DFT results

N occupying the oxygen site in a-InGaZnO4, O site, original bond lengths 1.91 Å (Zn) and 2.09, 2.18, 2.27 Å (In); DD-PBE0 (remark: a learned potential made the glass; not checked against measurements, and a related check on crystals missed; a single hole may be bound too weakly; one site in one model); effective correlation energy U 0.58 eV
h-BN-like GaN with 4.17% La substitution on the cation sublattice, layers constrained to be planar, 0 GPa, Ga46La2N48 quasirandom supercell, single configuration; DFT-PBEsol (remark: not checked against measurements); energy relative to the wurtzite phase 442.1 meV per formula unit
a-HfO2 with an OH site density of 6.7 sites/nm², reaction O-[C3H9Si]* + Hf(NMe2)4 → O-Hf(NMe2)3* + [C3H9Si]NMe2 (Hf(NMe2)4 = tetrakis(dimethylamido)hafnium) at a full inhibitor layer of hexamethyldisilazane (bound by SiMe3(NHSiMe3) + H* → SiC3H9* + SiC3H11N; 2.5 per nm²), less one molecule per cell,, surface cell area 1.19 nm², p = 10 Pa; transition-state theory on optB88-vdW//r2SCAN+rVV10 (remark: not checked against measurements; from a constrained structure, not a true saddle; one patch of a glass that a learned potential made; other bonds change too; with estimated vibrations); log10 of the rate constant of the reaction from the adsorbed state in s⁻¹ (250 °C) -2.5
amorphous mixed oxide of indium, gallium and zinc in the atomic proportions 3:1:2, O atom (bonded to 2 In and 1 Zn; 3.02 Å from the defect) at an O vacancy holding one H (charge +1; as H on metal; the missing O was bonded to 1 In, 1 Ga and 2 Zn; nearest metals Zn at 2.0 Å, Zn at 2.0 Å, In at 2.5 Å, Ga at 2.9 Å and Ga at 3.2 Å); DFT-r2SCAN (remark: not checked against measurements; a learned potential made the glass; without the cell's charged background, about 0.2 eV higher per unit of positive charge; with the core hole its sign may differ); initial-state O 1s binding-energy shift (relative to its element's mean in the defect-free film) -0.78 eV; initial-state O 1s binding-energy shift (relative to the same atom without the defect) -0.06 eV
N2H4 on the AlN(0001) surface with 3/4 ML NH2 and 1/4 ML NH3 on the top Al atoms, 1.00 intact molecules per nm²; ωB97M-V//r2SCAN+rVV10 (remark: not checked against measurements; the slab has an unscreened polarization field); adsorption energy (negative if bound) -0.37 eV
B2 CuPd [Pm-3m, no. 221], at the r2SCAN equilibrium geometry; PBEsol + Boltzmann transport with a constant mean free path (remark: the same calculation in r2SCAN missed its lab check; the mean Hall coefficient's sign depends on the scattering that is assumed); ordinary weak-field Hall coefficient at 295 K (negative if electron-like) 1.70 ×10⁻¹⁰ m³/C
the gas-phase ion-pair formation e⁻ + MeCpH → C6H7⁺ (SMILES [CH2]C1=CC=CC1) + H⁻ + e⁻, parent molecule: 1-methylcyclopentadiene; r2SCAN-D4//ωB97X-D3(BJ) (remark: not checked against measurements); thermochemical threshold energy at 0 K 9.54 eV
gas-phase dissociative electron attachment e⁻ + BMe2(OSiMe3) → BMe2 + OSiMe3⁻; ωB97M-V//ωB97X-D3(BJ) (remark: not checked against measurements); thermochemical threshold energy at 0 K 3.57 eV